Simulation summary

crystal & symmetry & functional & alloy formation enthalpy from the Imm2 parent compounds Ga3PAs2 and In3PAs2 [meV/atom] \\
\hline
orthorhombic As2Ga2InP & Imm2 & PET-OMat-S (machine-learned potential) & 6.273 \\